Calculated properties

Calculations on the alpha-Sn(111) surface [Fd-3m] (hydrogen-terminated film, 15.1 Å thick) with DFT (PBEsol) (remark: doubtful) yield a near-Fermi-level density of states (DOS, window half-width ≈ 0.2 eV) of 0.023 states/eV per atom.

Calculations on SnSiS2Se2 [Pm] with PET-OMat-S+D3(BJ) (machine-learned potential) yield a softest optical mode frequency at q = 0 (negative if unstable) of 91.70 cm⁻¹.